First-principles data

- C4H10BClN2O [P-1]: r2SCAN+rVV10 shifted to the HSE06 gap long-wavelength refractive index 1.60, optical dielectric constant 2.55, refractive index at 589 nm 1.61, long-wavelength refractive-index anisotropy 0.151, optical birefringence at 589 nm 0.160, Abbe number 60
- orthorhombic Cu6La2Ba4O13 [Fmmm]: r2SCAN shifted to the HSE06 gap long-wavelength refractive index 2.43, optical dielectric constant 5.93, refractive index at 589 nm 2.77, long-wavelength refractive-index anisotropy 0.597, optical birefringence at 589 nm 0.977, photon energy hν at the 1 per micron onset of direct absorption 2.53 eV
- monoclinic BiNa3O4 [P2/c]: r2SCAN shifted to the HSE06 gap long-wavelength refractive index 1.91, optical dielectric constant 3.65, refractive index at 589 nm 2.00, long-wavelength refractive-index anisotropy 0.085, optical birefringence at 589 nm 0.102, photon energy hν at the 1 per micron onset of direct absorption 2.90 eV
- tetragonal AlGaSrTe4 [P4/nbm]: r2SCAN+rVV10 shifted to the HSE06 gap long-wavelength refractive index 2.73, optical dielectric constant 7.48, refractive index at 589 nm 3.07, long-wavelength refractive-index anisotropy 0.254, optical birefringence at 589 nm 0.327, photon energy hν at the 1 per micron onset of direct absorption 2.39 eV
- C7H15F6N2O2P [P21]: r2SCAN+rVV10 shifted to the HSE06 gap long-wavelength refractive index 1.53, optical dielectric constant 2.35, refractive index at 589 nm 1.54, long-wavelength refractive-index anisotropy 0.071, optical birefringence at 589 nm 0.076, Abbe number 72
- monoclinic In2Mg3F8 [C2/m]: r2SCAN+rVV10 shifted to the HSE06 gap long-wavelength refractive index 1.67, optical dielectric constant 2.79, refractive index at 589 nm 1.74, long-wavelength refractive-index anisotropy 0.140, optical birefringence at 589 nm 0.195, Abbe number 13
- monoclinic C2H8BiGeNS4 [P21]: r2SCAN+rVV10 shifted to the HSE06 gap long-wavelength refractive index 2.32, optical dielectric constant 5.40, refractive index at 589 nm 2.48, long-wavelength refractive-index anisotropy 0.087, optical birefringence at 589 nm 0.138, Abbe number 10
- cubic CrLu2H6 [Fm-3m]: r2SCAN shifted to the HSE06 gap long-wavelength refractive index 2.91, optical dielectric constant 8.45, refractive index at 589 nm 3.21, photon energy hν at the 1 per micron onset of direct absorption 1.66 eV, calculated E_onset − Eg 0.06 eV, photon energy hν at the 10 per micron onset of direct absorption 1.91 eV
- monoclinic CuCoP2O8 [P21/m]: r2SCAN+U shifted to the HSE06 gap long-wavelength refractive index 2.31, optical dielectric constant 5.34, refractive index at 589 nm 2.54, long-wavelength refractive-index anisotropy 0.720, optical birefringence at 589 nm 1.361, photon energy hν at the 1 per micron onset of direct absorption 1.37 eV
- monoclinic InSc2Na3O6 [C2/m]: r2SCAN shifted to the HSE06 gap long-wavelength refractive index 1.85, optical dielectric constant 3.43, refractive index at 589 nm 1.89, long-wavelength refractive-index anisotropy 0.098, optical birefringence at 589 nm 0.106, Abbe number 36
- trigonal SnErTlCl6 [P312]: r2SCAN+rVV10 shifted to the HSE06 gap long-wavelength refractive index 1.90, optical dielectric constant 3.62, refractive index at 589 nm 1.96, long-wavelength refractive-index anisotropy 0.054, optical birefringence at 589 nm 0.061, Abbe number 21
- monoclinic Bi4O5Br2 [P21]: r2SCAN shifted to the HSE06 gap + SOC long-wavelength refractive index 2.33, optical dielectric constant 5.42, refractive index at 589 nm 2.45, long-wavelength refractive-index anisotropy 0.082, optical birefringence at 589 nm 0.101, Abbe number 14
- triclinic C16H12BF4FeNO2 [P-1]: r2SCAN+rVV10 shifted to the HSE06 gap long-wavelength refractive index 1.79, optical dielectric constant 3.19, refractive index at 589 nm 1.84, long-wavelength refractive-index anisotropy 0.147, optical birefringence at 589 nm 0.157, Abbe number 20
- monoclinic TiS2Cl2 [C2/m]: r2SCAN+rVV10 shifted to the HSE06 gap long-wavelength refractive index 2.43, optical dielectric constant 5.89, refractive index at 589 nm 2.66, long-wavelength refractive-index anisotropy 0.157, optical birefringence at 589 nm 0.285, photon energy hν at the 1 per micron onset of direct absorption 2.04 eV
- tetragonal CrTlF3 [P4/mbm]: r2SCAN+U shifted to the HSE06 gap long-wavelength refractive index 1.86, optical dielectric constant 3.47, refractive index at 589 nm 1.95, long-wavelength refractive-index anisotropy 0.069, optical birefringence at 589 nm 0.122, photon energy hν at the 1 per micron onset of direct absorption 2.66 eV
- monoclinic RhLuF7 [P21]: r2SCAN shifted to the HSE06 gap long-wavelength refractive index 1.76, optical dielectric constant 3.08, refractive index at 589 nm 2.00, long-wavelength refractive-index anisotropy 0.116, optical birefringence at 589 nm 0.245, photon energy hν at the 1 per micron onset of direct absorption 2.32 eV
- Bi10Mo3O24 [C2]: r2SCAN shifted to the HSE06 gap long-wavelength refractive index 2.26, optical dielectric constant 5.12, refractive index at 589 nm 2.35, long-wavelength refractive-index anisotropy 0.026, optical birefringence at 589 nm 0.026, Abbe number 20
- Ba2UO2N2 [I4/mmm]: r2SCAN shifted to the HSE06 gap long-wavelength refractive index 2.47, optical dielectric constant 6.11, refractive index at 589 nm 2.87, long-wavelength refractive-index anisotropy 0.336, optical birefringence at 589 nm 0.754, photon energy hν at the 1 per micron onset of direct absorption 2.18 eV
- monoclinic Sn2BaK2S4 [C2/m]: r2SCAN+rVV10 shifted to the HSE06 gap long-wavelength refractive index 2.60, optical dielectric constant 6.74, refractive index at 589 nm 3.36, long-wavelength refractive-index anisotropy 0.556, optical birefringence at 589 nm 2.491, photon energy hν at the 1 per micron onset of direct absorption 1.44 eV
- triclinic MoO3Cl [P1]: r2SCAN+rVV10 shifted to the HSE06 gap long-wavelength refractive index 2.10, optical dielectric constant 4.40, refractive index at 589 nm 2.21, long-wavelength refractive-index anisotropy 0.279, optical birefringence at 589 nm 0.377, photon energy hν at the 1 per micron onset of direct absorption 2.87 eV
- orthorhombic Au2Rb5OCl [Immm]: r2SCAN+rVV10 shifted to the HSE06 gap long-wavelength refractive index 1.87, optical dielectric constant 3.51, refractive index at 589 nm 1.99, long-wavelength refractive-index anisotropy 0.086, optical birefringence at 589 nm 0.172, photon energy hν at the 1 per micron onset of direct absorption 2.59 eV
- monoclinic SnPdSe3 [C2/m]: r2SCAN+rVV10 shifted to the HSE06 gap long-wavelength refractive index 3.04, optical dielectric constant 9.23, refractive index at 589 nm 3.80, long-wavelength refractive-index anisotropy 0.454, optical birefringence at 589 nm 0.829, photon energy hν at the 1 per micron onset of direct absorption 1.84 eV
- monoclinic Li2TeS3 [P21/c]: r2SCAN shifted to the HSE06 gap long-wavelength refractive index 2.68, optical dielectric constant 7.16, refractive index at 589 nm 3.18, long-wavelength refractive-index anisotropy 0.358, optical birefringence at 589 nm 0.849, photon energy hν at the 1 per micron onset of direct absorption 2.05 eV
- monoclinic AgTlRbCl6 [C2]: r2SCAN+rVV10 shifted to the HSE06 gap long-wavelength refractive index 1.88, optical dielectric constant 3.53, refractive index at 589 nm 2.07, long-wavelength refractive-index anisotropy 0.235, optical birefringence at 589 nm 0.316, photon energy hν at the 1 per micron onset of direct absorption 1.72 eV
- orthorhombic GaLaOSe2 [Pca21]: r2SCAN shifted to the HSE06 gap long-wavelength refractive index 2.50, optical dielectric constant 6.23, refractive index at 589 nm 2.65, long-wavelength refractive-index anisotropy 0.171, optical birefringence at 589 nm 0.216, photon energy hν at the 1 per micron onset of direct absorption 3.01 eV
- triclinic Al2MgTe2Se2 [P1]: r2SCAN+rVV10 shifted to the HSE06 gap long-wavelength refractive index 2.42, optical dielectric constant 5.84, refractive index at 589 nm 2.56, long-wavelength refractive-index anisotropy 0.039, optical birefringence at 589 nm 0.058, Abbe number 13
- tetragonal CeLaO2Cl2 [P4mm]: r2SCAN+U shifted to the HSE06 gap long-wavelength refractive index 1.92, optical dielectric constant 3.69, refractive index at 589 nm 1.95, long-wavelength refractive-index anisotropy 0.031, optical birefringence at 589 nm 0.032, Abbe number 51
- monoclinic Ho2NdCs3Se6 [C2/m]: r2SCAN+rVV10 shifted to the HSE06 gap long-wavelength refractive index 2.29, optical dielectric constant 5.22, refractive index at 589 nm 2.43, long-wavelength refractive-index anisotropy 0.077, optical birefringence at 589 nm 0.109, Abbe number 11
- Ca2(BO3)Cl [P21/c]: r2SCAN shifted to the HSE06 gap long-wavelength refractive index 1.69, optical dielectric constant 2.87, refractive index at 589 nm 1.71, long-wavelength refractive-index anisotropy 0.042, optical birefringence at 589 nm 0.044, Abbe number 57
- orthorhombic TiNiZnO4 [Imma]: r2SCAN+U shifted to the HSE06 gap long-wavelength refractive index 2.16, optical dielectric constant 4.65, refractive index at 589 nm 2.24, long-wavelength refractive-index anisotropy 0.141, optical birefringence at 589 nm 0.169, Abbe number 19
- monoclinic Tc2BaO8 [C2/m]: r2SCAN shifted to the HSE06 gap long-wavelength refractive index 2.03, optical dielectric constant 4.11, refractive index at 589 nm 2.10, long-wavelength refractive-index anisotropy 0.044, optical birefringence at 589 nm 0.050, Abbe number 21
- monoclinic CrYF7 [P21/c]: r2SCAN+U shifted to the HSE06 gap long-wavelength refractive index 1.60, optical dielectric constant 2.55, refractive index at 589 nm 1.63, long-wavelength refractive-index anisotropy 0.075, optical birefringence at 589 nm 0.090, Abbe number 24